First-principles data

An O atom (bonded to 2 Hf at 2.01 to 2.02 Å and 1 Ti at 2.11 Å; 2.9 Å from the defect's centre; 2.1 Å into the monoclinic HfO2(001) from the electrode's outer plane) at interstitial B (0.6 Å outside the electrode's outer plane) in a stack of monoclinic HfO2(001) between Ti3AlC(001) electrodes was studied in r²SCAN ΔSCF (remark: atoms' shifts narrowly missed their lab check; one small model of the interface; the stack's own moments are left out; the oxide's binding energies are probably too high), where its O 1s BE (vs. EF, calibrated to one measured line) equals 530.68 eV. An O atom (in a molecule with no bond to the surface; bonded to H and C; accepting an H bond from O, donating an H bond to O) of intact adsorbed BuOH on α-cristobalite SiO2(101) surface with 2.4 OSi(CH3)3 and 2.4 OH groups per nm² (coverage 0.61 per nm²) was studied in HSE06 ΔSCF on r²SCAN+rVV10 geometries (remark: its lab check passed, but had no case like this; one of several forms of this termination), where its O 1s BE (vs. E_vac of the adsorbate-free surface, one-point calibration to experiment) equals 537.44 eV and its oxygen 1s core-electron binding energy shift (ΔCEBE) from the same level in the substrate equals 0.21 eV. A surface O atom (bonded to Hf, and to Si of the adsorbate; 0.1 Å above the adsorbate-free surface's top heavy atom) beside reacted SiMeCl3 (split into CH3Cl2Si (on Hf and O) and Cl (on Hf)) on HfO2(-111) (monoclinic, hydroxylated, 2.3 terminal OH nm⁻² + 2.3 bridging OH nm⁻²) (coverage 0.76 per nm²) was studied in PBEsol ΔSCF on r²SCAN+rVV10 geometries (remark: its lab check passed, but had no case like this; other products may be lower), where its O 1s BE (vs. E_vac of the adsorbate-free surface, one-point calibration to experiment) equals 536.03 eV and its oxygen 1s core-electron binding energy shift (ΔCEBE) from the same level in the substrate equals 0.69 eV. An O atom (bonded to O and 3 Ti of the surface) of adsorbed atomic O on hydroxylated anatase TiO2(001) at a terminal OH coverage of 4.7 nm⁻² (coverage 0.78 per nm²) was studied in HSE06 ΔSCF on r²SCAN+rVV10 geometries (remark: the real surface's full reconstruction is left out; a bond of the surface opens; less sure, as electrons probably drifted into a level that the hole pulls down), where its O 1s BE (vs. E_vac of the adsorbate-free surface, one-point calibration to experiment) equals 538.49 eV and its oxygen 1s core-electron binding energy shift (ΔCEBE) from the same level in the substrate equals 2.74 eV.